DFT results

* Rb2MnSe2 [Ibam], Na substituting for Rb, 1 in 12: HSE06 (remark: not the ground state) substitution energy E_sub 0.52 eV
* CsCl-type PdAl, substitutional Pt on the Pd site (Pt_Pd), 1/16 substitution: LDA (remark: doubtful: it includes the strain energy of another functional's geometry) substitution energy E_sub -0.22 eV
* TiSnTaSe6 [P3m1], P substituting for Se (site 6 of 6), 1 in 24: HSE06+D3(BJ) (remark: doubtful) substitution energy E_sub 0.97 eV
* ordered Hf0.5Ti0.5NiGe2 [P4mm], substitutional Ta on the Hf site (Ta_Hf), 1/4 substitution: r2SCAN+SOC (remark: doubtful: it includes the strain energy of another functional's geometry) substitution energy E_sub 1.04 eV
* In2Si2O7 [Fd-3m], Pb substituting for In, 1 in 8: MACE-MPA-0 (machine-learned potential) substitution energy E_sub 2.50 eV
* Ir3Cu4Al3 [P-1], substitutional Zn on the Cu site (Zn_Cu) (next to 4 Al, 4 Cu and 3 Ir), 1/12 substitution: r2SCAN substitution energy E_sub -0.13 eV
* Ta2NbW3C6 [Cm], substitutional Mo on the W site (Mo_W) (site 2 of 3), 1/6 substitution: r2SCAN substitution energy E_sub -0.06 eV
* ordered Hf0.25Zr0.75S1.75Se0.25 [P3m1], substitutional Nb on the Zr site (Nb_Zr) (site 1 of 3), 1/9 substitution: rev-vdW-DF2 substitution energy E_sub 2.10 eV
* Mo3S3Se2Te [P3m1], substitutional As on the Te site (As_Te), 1/4 substitution: r2SCAN+D3(BJ) substitution energy E_sub 0.24 eV
* orthorhombic beryllium silicon nitride [Pna21], substitutional Se on the N site (Se_N) (site 2 of 2), 1/32 substitution: HSE06 substitution energy E_sub 7.23 eV
* orthorhombic barium orthosilicate [Pnma], substitutional B on the Si site (B_Si), 1/4 substitution: AM05 (remark: doubtful: it includes the strain energy of another functional's geometry) substitution energy E_sub 3.45 eV
* Sr2PbO4-type cadmium orthostannate, substitutional Ir on the Cd site (Ir_Cd), 1/8 substitution: HSE06 (remark: doubtful: it includes the strain energy of another functional's geometry) substitution energy E_sub 3.67 eV
* β-lithium orthotantalate, substitutional Re on the Ta site (Re_Ta), 1/4 substitution: r2SCAN+D3(BJ)-ATM substitution energy E_sub 5.84 eV
* A15 V3Pd, substitutional Mn on the Pd site (Mn_Pd), 1/8 substitution: PBEsol substitution energy E_sub -0.46 eV
* Rh3Al [P4/mbm], substitutional Pb on the Al site (Pb_Al), 1/8 substitution: MACE-MPA-0 (machine-learned potential) substitution energy E_sub 2.60 eV
* A15 V3Ir [Pm-3n], Zr substituting for V, 1 in 24: HSE06 (remark: doubtful: it includes the strain energy of another functional's geometry) substitution energy E_sub 1.06 eV